Relaxed structures from a DFT study of one Ar atom in amorphous As2Se3

They can include metastable forms, forms that only their symmetry keeps from distorting, and reference structures, such as a clean host or a free molecule. Many lattices were held, and may come from another functional. Learned potentials proposed many of the starting structures, and made any amorphous part.

A cell of the film with one added Ar (1 Ar, 42 As and 63 Se atoms), relaxed in r2SCAN+rVV10:
106
Lattice="14.635 -0.0197 0.0833 -0.0248 14.6683 -0.4297 0.09 -0.4382 14.8518" pbc="T T T"
As 2.091 4.931 -0.129
As 10.527 9.726 0.03
Se 5.536 12.129 0.133
Se 4.189 5.985 0.479
Se 13.785 9.965 0.624
Se 12.011 11.506 0.676
As 3.349 11.35 0.816
Se 2.275 13.508 0.94
Se 7.742 0.468 1.034
As 10.457 6.66 1.33
As 9.396 13.508 1.316
As 7.058 10.748 1.446
Se 12.862 6.444 1.595
As 10.699 1.927 1.662
Se 12.84 3.038 1.956
Se 5.88 3.147 1.959
Se 1.15 7.85 2.204
Se 10.137 8.871 2.271
As 13.494 8.57 2.58
Se 0.17 0.745 2.76
Se 6.566 7.47 2.881
Se 9.651 5.114 3.029
Se 8.25 12.209 2.981
Se 5.25 14.413 3.134
As 7.023 1.392 3.162
Se 0.284 11.78 3.21
As 1.67 13.775 3.245
Se 10.776 0.128 3.311
Se 2.576 3.152 3.305
As 4.722 4.174 3.818
As 2.133 9.13 4.028
As 7.493 5.606 4.084
As 12.633 3.401 4.339
As 7.478 8.937 4.587
Se 14.332 5.042 4.713
As 13.74 1.226 4.944
Se 3.229 7.214 5.038
Ar 11.621 7.162 4.989
Se 12.062 11.129 4.956
As 3.971 0.832 5.27
As 1.672 3.973 5.399
As 14.355 11.47 5.607
Se 5.426 2.772 5.683
Se 0.453 9.169 5.746
Se 5.654 10.077 5.679
As 9.513 2.435 5.948
Se 7.902 7.034 6.013
Se 8.232 0.375 6.254
As 11.688 14.354 6.314
Se 0.767 1.976 6.385
Se 4.792 13.775 6.389
Se 8.99 11.646 6.508
As 4.004 8.691 6.789
As 11.186 11.007 7.211
Se 11.335 1.98 7.443
Se 8.435 3.984 7.495
As 9.467 13.845 7.476
Se 10.537 8.756 7.726
As 12.657 5.671 8.005
Se 5.343 7.11 8.023
Se 13.246 13.957 8.12
Se 0.403 5.488 8.33
Se 3.403 13.618 8.289
As 6.851 2.387 8.404
As 3.766 4.489 8.37
As 12.735 8.092 8.456
Se 5.557 11.026 9.093
As 7.524 9.633 9.247
As 7.135 13.91 9.317
Se 2.429 2.779 9.514
Se 3.56 6.621 9.541
As 0.13 3.464 9.589
Se 5.703 4.06 9.726
As 4.9 0.344 10.039
As 9.197 11.376 9.977
As 11.685 13.943 9.98
Se 11.976 6.567 10.135
Se 8.123 1.439 10.211
Se 2.006 9.884 10.287
As 12.456 10.566 10.62
Se 7.773 6.515 10.892
As 0.488 8.073 10.956
Se 6.861 8.658 11.329
Se 12.265 1.398 11.372
Se 5.081 11.375 11.376
Se 8.029 12.989 11.358
Se 13.03 12.716 11.539
Se 10.308 10.003 11.579
Se 10.171 4.488 11.894
Se 14.598 4.108 12.018
As 3.595 9.534 12.026
Se 4.259 -0.051 12.3
As 2.099 5.131 12.26
Se 13.523 9.308 12.347
As 4.01 2.33 12.571
As 9.197 6.521 12.806
As 10.507 1.374 13.033
Se 1.449 7.344 13.045
As 5.693 5.179 13.343
Se 6.222 2.841 13.413
Se 2.342 10.971 13.523
Se 11.176 3.561 13.822
Se 8.525 10.404 14.34
Se 2.66 2.162 14.554
Se 7.651 5.864 14.552
Se 11.687 0.124 14.723

A cell of the film with one added Ar (1 Ar, 42 As and 63 Se atoms), relaxed in r2SCAN+rVV10:
106
Lattice="14.635 -0.0197 0.0833 -0.0248 14.6683 -0.4297 0.09 -0.4382 14.8518" pbc="T T T"
Se 11.303 0.553 0.131
As 3.321 11.402 0.447
Se 3.848 5.857 0.534
Se 2.473 13.67 0.471
Se 11.768 11.172 0.562
Se 13.788 10.003 0.79
Se 7.445 0.361 1.028
As 6.931 10.362 0.971
Se 12.74 6.517 1.167
As 9.048 13.287 1.236
Se 9.403 8.248 1.5
As 10.212 1.708 1.939
As 10.503 6.087 1.877
Se 1.104 7.767 2.108
Se 12.249 3.011 2.231
Se 6.125 3.412 2.201
Se 0.301 1.055 2.403
As 13.455 8.391 2.553
Se 7.755 11.865 2.692
As 1.974 14.183 2.773
Se 10.317 14.428 2.971
Se 0.673 12.15 3.083
As 7.107 1.423 3.194
Se 7.003 6.926 3.444
Se 2.867 3.111 3.452
Se 5.256 -0.067 3.565
Ar 10.823 10.259 3.736
As 2.222 9.145 3.792
As 4.912 4.22 4.13
Se 14.348 4.726 4.328
Se 10.678 6.283 4.28
As 13.793 0.939 4.599
As 12.583 3.118 4.603
Se 3.279 7.2 4.747
As 8.397 5.48 4.777
As 7.84 8.67 4.916
As 1.586 3.791 5.414
Se 12.843 12.273 5.381
As 4.207 0.911 5.491
Se 0.519 9.478 5.462
As 0.587 11.922 5.478
Se 5.901 9.873 5.601
Se 5.824 2.73 5.839
Se 0.71 1.674 6.194
Se 9.691 12.25 6.303
Se 4.999 13.707 6.388
Se 8.704 0.92 6.564
As 4.1 8.549 6.581
Se 8.112 6.976 6.665
As 9.818 3.073 6.827
Se 11.092 9.102 6.888
As 12.172 0.43 7.335
As 11.693 11.397 7.331
As 12.411 5.683 7.589
As 9.897 14.233 7.697
Se 5.193 6.831 7.886
Se 0.072 5.171 8.101
As 12.812 8.042 8.196
Se 3.486 13.54 8.182
As 3.551 4.115 8.334
Se 8.398 4.256 8.399
Se 11.438 2.477 8.483
Se 13.609 14.27 8.631
As 6.816 2.473 8.809
Se 5.585 10.904 8.76
Se 3.099 6.404 9.012
As 7.529 9.494 9.091
As 7.248 13.904 9.346
Se 2.071 2.615 9.589
Se 11.546 6.592 9.626
As 14.427 3.328 9.726
As 9.205 11.262 9.75
As 4.946 0.21 10.031
Se 5.337 4.027 9.952
Se 1.863 9.576 10.026
As 11.9 13.85 10.299
Se 7.94 1.396 10.649
As 12.626 10.407 10.601
As 0.452 7.763 10.906
Se 7.492 6.468 10.978
Se 4.921 11.32 10.984
Se 6.691 8.683 11.173
Se 10.361 9.794 11.233
Se 8.056 12.735 11.29
As 3.505 9.464 11.761
Se 13.124 12.442 11.797
Se 12.337 1.24 11.863
Se 14.315 4.33 11.965
Se 9.82 4.45 12.035
As 1.973 4.936 12.24
Se 4.239 -0.2 12.271
Se 13.506 8.998 12.313
As 3.912 2.173 12.581
As 8.848 6.486 12.943
Se 1.588 7.227 12.963
As 10.318 1.265 13.183
Se 2.217 10.93 13.207
As 5.378 5.083 13.435
Se 6.031 2.779 13.574
Se 10.78 3.497 13.98
Se 8.604 10.172 14
Se 5.619 11.307 14.376
Se 2.468 1.967 14.502
As 10.599 8.868 14.5
As 1.912 4.287 14.685
Se 7.229 5.971 14.674

A cell of the film (42 As and 63 Se atoms), relaxed in r2SCAN+rVV10:
105
Lattice="14.635 -0.0197 0.0833 -0.0248 14.6683 -0.4297 0.09 -0.4382 14.8518" pbc="T T T"
Se 5.585 11.816 -0.227
As 1.958 4.795 -0.121
As 10.566 9.541 0.08
Se 4.016 5.913 0.522
Se 2.504 13.678 0.478
As 3.343 11.417 0.565
Se 11.929 11.449 0.557
Se 13.746 9.965 0.809
Se 7.524 0.454 1.064
As 6.984 10.502 1.277
As 9.158 13.43 1.263
As 10.377 1.864 1.76
Se 12.713 6.499 1.781
As 10.317 6.615 1.982
Se 12.456 3.066 2.098
Se 6.105 3.431 2.248
Se 0.992 7.884 2.264
Se 0.4 1.107 2.421
Se 10.151 9.006 2.408
As 13.35 8.621 2.792
As 1.994 14.156 2.775
Se 7.994 12.045 2.856
Se 0.598 12.173 2.913
As 7.116 1.457 3.247
Se 10.509 -0.005 3.321
Se 6.886 7.211 3.258
Se 2.852 3.177 3.497
Se 5.268 -0.062 3.55
As 2.192 9.263 3.874
As 4.904 4.241 4.192
Se 10.245 5.754 4.229
Se 14.361 4.78 4.398
As 12.614 3.122 4.488
As 13.861 0.958 4.598
As 7.837 5.546 4.715
Se 12.43 11.982 4.789
As 7.622 8.845 4.912
Se 3.097 7.299 4.952
As 0.145 12.087 5.264
As 4.131 0.87 5.454
As 1.585 3.832 5.49
Se 0.624 9.716 5.646
Se 5.677 10.015 5.656
Se 5.719 2.687 5.882
Se 11.081 8.752 6.065
Se 0.7 1.723 6.249
Se 9.327 11.874 6.234
Se 4.94 13.694 6.399
Se 8.397 0.598 6.546
As 9.658 2.702 6.547
Se 7.81 7.101 6.594
As 3.987 8.636 6.756
As 11.495 11.007 6.787
As 11.948 0.084 7.029
As 12.426 5.551 7.474
As 9.731 13.896 7.542
As 12.677 7.977 7.7
Se 5.19 6.902 7.95
Se 8.397 4.11 8.078
Se 0.095 5.321 8.145
Se 11.326 2.152 8.172
Se 3.469 13.524 8.227
Se 13.401 13.921 8.308
As 3.608 4.238 8.392
As 6.788 2.414 8.757
Se 5.602 10.904 8.879
Se 3.145 6.451 9.236
As 7.579 9.534 9.152
Se 11.407 6.729 9.306
As 7.222 13.863 9.371
Se 2.131 2.656 9.557
As 14.499 3.407 9.69
Se 5.452 4.059 9.948
As 9.241 11.29 9.856
As 4.936 0.209 10.056
Se 1.856 9.628 10.132
As 11.83 13.824 10.165
Se 8.008 1.374 10.553
As 12.565 10.335 10.572
Se 7.684 6.465 11.014
As 0.432 7.796 10.966
Se 4.945 11.293 11.11
Se 6.802 8.65 11.233
Se 10.338 9.796 11.361
Se 8.054 12.772 11.352
Se 13.115 12.431 11.627
Se 12.539 1.194 11.662
As 3.527 9.416 11.827
Se 14.399 4.312 11.969
Se 10.156 4.573 11.955
Se 4.233 -0.184 12.301
As 2.035 4.988 12.274
Se 13.467 9.024 12.353
As 3.948 2.195 12.598
As 10.547 1.382 13.025
As 9.068 6.499 12.954
Se 1.554 7.249 13.023
Se 2.286 10.896 13.294
As 5.582 5.075 13.452
Se 6.091 2.736 13.581
Se 11.117 3.568 13.868
Se 8.562 10.123 14.249
Se 2.549 2.028 14.552
Se 7.532 5.739 14.684
Se 11.496 0.142 14.846
